At the DFT (r2SCAN) level, double perovskite Cs2TlAgBr6 shows a bulk modulus of 27 GPa. At the DFT-PBE level, tetragonal La2Cu2Cd in P4/mbm shows a magnetic moment of 0.00 μB/atom.